bare GaN(10-10) surface, surface Ga atom (bonded to 3 N, and to C of the adsorbate; 0.1 Å above the adsorbate-free surface's top heavy atom) beside intact adsorbed AlEt3, at a coverage of 1.01/nm² by r2SCAN on r2SCAN+rVV10 geometries (remark: at best metastable, as a reacted form is lower) => Bader charge of Ga (ground state) 1.54 e, Bader charge of Ga (with the core hole, counting its charge) 1.81 e